Task: estimate the PET-OMat-S (machine-learned potential) result for VPtSi (vanadium platinum silicide) in #189 (remark: not the ground state).
Answer: elastic constant C44 99.03 GPa, Poisson's ratio (Hill average) 0.296, longitudinal speed of sound in a polycrystal 5.220 km/s, transverse speed of sound in a polycrystal 2.809 km/s and elastic Debye temperature 382.9 K